According to PBE+D3(BJ), TiPt3SSe7 (space group Pm) (at 3 GPa) (remark: doubtful) has a density of states within about 0.4 eV of the Fermi energy of 0.265 states/eV per atom.